Crystal, Space group, Theory, Conduction-band effective mass [m_0]
IrAsTe, P21/c, DFT (r2SCAN), 0.46